Formula  Space group  Functional  Energy of formation [eV/atom]
Cs2Ag2SnTe4  P42/mcm  DFT (PBE)  -0.50
RhCo<sub>4</sub>Fe<sub>3</sub>B<sub>2</sub>  No. 127  DFT (PBE)  -0.14